At the PBE0-D3(BJ)//ωB97X-D3(BJ) level, the gas-phase addition Mo((CH3)3CN)2(N(CH3)2)2 + SiH4 → MoH(SiH3NC(CH3)3)((CH3)3CN)(N(CH3)2)2 (remark: not checked against measurements; part of the path wasn't followed, so the barrier may be higher) shows an enthalpic barrier at 298 K from infinitely separated reactants along the singlet reaction path of 62.1 kJ/mol.